Simulation summary

1. U2Sb in #62: r2SCAN meta-GGA ρ_calc 13.11 g/cm3, ΔE vs. competing phases 126 meV per atom, atomization energy per atom 4.85 eV per atom, density of states at the Fermi level 1.24 per eV per atom